Calculated properties

Formula; Case; Functional; Remark; Initial-state chemical shift of the O 1s binding energy from its mean in the defect-free film [eV]; O 1s BE shift (initial state only, same atom, defective minus pristine) [eV]
InGaZnO4 in a low-density amorphous state at 5.24 g/cm³; "O atom (bonded to 1 In, 1 Ga and 1 Zn; 3.54 Å from the defect) at interstitial H (charge +1; as a hydroxyl; nearest metals Zn at 2.5 Å, Zn at 2.6 Å, Zn at 2.6 Å, In at 2.7 Å and In at 3.2 Å)"; DFT (r2SCAN); "not checked against measurements; a learned potential made the glass; includes a lasting rearrangement of the glass; without the cell's charged background, about 0.2 eV higher per unit of positive charge; with the core hole its sign may differ"; 0.06; 0.02